{"compound": "one C atom replacing one Si atom 1.5 Å under the Si-terminated (011) face of IrSi", "system": "axes b < a < c", "method": "BEEF-vdW on rescaled rev-vdW-DF2 geometries", "remark": "the same calculation in rev-vdW-DF2 missed its lab check on pure metals", "substitution energy (C taken from gaseous CH4 minus 2 H2, Si returned to solid Si) [eV]": 4.75, "segregation energy (from the like site 4.5 Å deep, negative if this site is favored) [eV]": -0.36}
{"compound": "nitrogen replacing one silicon atom 2.3 Å beneath the tetragonal MoSi2(110) surface terminated by molybdenum and silicon", "system": "N relaxes off the site", "method": "rev-vdW-DF2", "remark": "this method missed its lab check on pure metals", "substitution energy (N taken from gaseous NH3 minus 3/2 H2, Si returned to solid Si) [eV]": 3.44, "segregation energy (from the like site 4.5 Å deep, negative if this site is favored) [eV]": -0.38}
{"compound": "substitutional B at the Al site 2.7 Å below the Al-terminated γ-TiAl(110) surface", "system": "indices of the four-atom cell", "method": "RPBE on rescaled rev-vdW-DF2 geometries", "remark": "the same calculation in rev-vdW-DF2 missed its lab check on pure metals", "substitution energy (B taken from gaseous BH3 minus 3/2 H2, Al returned to solid Al) [eV]": 0.96, "segregation energy (from the like site 5.5 Å deep, negative if this site is favored) [eV]": 0.09}
{"compound": "single Cl-for-Si substitution in the terminating Si plane of TaSi2(10-12)", "system": "Cl relaxes off the site", "method": "r2SCAN+rVV10 on rescaled rev-vdW-DF2 geometries", "remark": "the same calculation in rev-vdW-DF2 missed its lab check on pure metals", "substitution energy (Cl taken from gaseous HCl minus ½ H2, Si returned to solid Si) [eV]": -0.87, "segregation energy (from the like site 4.2 Å deep, negative if this site is favored) [eV]": -4.34}
{"compound": "Ti in place of one Si atom 3.0 Å below the Si-terminated NiSi2(111) surface", "method": "rev-vdW-DF2", "remark": "this method missed its lab check on pure metals", "substitution energy (Ti taken from solid Ti, Si returned to solid Si) [eV]": -0.77, "segregation energy (from the like site 4.6 Å deep, negative if this site is favored) [eV]": -0.20}
{"compound": "single arsenic solute atom on a substitutional site 3.0 Å below the (100) surface of molybdenum", "method": "r2SCAN+rVV10 on rescaled rev-vdW-DF2 geometries", "remark": "the same calculation in rev-vdW-DF2 missed its lab check on pure metals", "substitution energy (As taken from gaseous AsH3 minus 3/2 H2, Mo returned to solid Mo) [eV]": -0.39, "segregation energy (from the like site 4.6 Å deep, negative if this site is favored) [eV]": -0.50}
{"compound": "Al/Sc-terminated Al3Sc(111) with one Sc atom 0.2 Å below the surface replaced by Mo", "method": "r2SCAN+rVV10 on rescaled rev-vdW-DF2 geometries", "remark": "the same calculation in rev-vdW-DF2 missed its lab check on pure metals", "substitution energy (Mo taken from solid Mo, Sc returned to solid Sc) [eV]": 0.63, "segregation energy (from the like site 4.9 Å deep, negative if this site is favored) [eV]": -0.81}
{"compound": "O in place of one N atom in the top plane of the TiN(100) surface", "method": "BEEF-vdW on rescaled rev-vdW-DF2 geometries", "remark": "the same calculation in rev-vdW-DF2 missed its lab check on pure metals", "substitution energy (O taken from gaseous H2O minus H2, N returned to gaseous NH3 minus 3/2 H2) [eV]": -0.66}
{"compound": "Si-terminated Mo3Si(110) with one Mo atom 2.4 Å below the surface replaced by Zn", "method": "rev-vdW-DF2", "remark": "this method missed its lab check on pure metals", "substitution energy (Zn taken from solid Zn, Mo returned to solid Mo) [eV]": 1.45, "segregation energy (from the like site 4.1 Å deep, negative if this site is favored) [eV]": -0.22}
{"compound": "Al-terminated Al3Ti(110) with one Ti atom 4.0 Å below the surface replaced by Zn", "method": "RPBE on rescaled rev-vdW-DF2 geometries", "remark": "the same calculation in rev-vdW-DF2 missed its lab check on pure metals", "substitution energy (Zn taken from solid Zn, Ti returned to solid Ti) [eV]": 1.67}
{"compound": "single molybdenum solute atom on a substitutional site 1.8 Å below the (100) surface of rhodium", "method": "rev-vdW-DF2", "remark": "this method missed its lab check on pure metals", "substitution energy (Mo taken from solid Mo, Rh returned to solid Rh) [eV]": -1.27, "segregation energy (from the like site 3.7 Å deep, negative if this site is favored) [eV]": -0.45}
{"compound": "Si-terminated NbSi2(10-12) with one Nb atom 1.2 Å below the surface replaced by C", "system": "C relaxes off the site", "method": "BEEF-vdW on rescaled rev-vdW-DF2 geometries", "remark": "the same calculation in rev-vdW-DF2 missed its lab check on pure metals; metastable, as the impurity lies over 1 eV lower away from the site", "substitution energy (C taken from gaseous CH4 minus 2 H2, Nb returned to solid Nb) [eV]": 5.85, "segregation energy (from the like site 4.1 Å deep, negative if this site is favored) [eV]": -1.25}